Zr5Cd4SnB8 [R3m], element: Sn | r2SCAN, with a core hole | mean Sn 3d5/2 binding energy with a core hole: 484.79 eV | range of the Sn 3d5/2 binding energies over the sites: 0.00 eV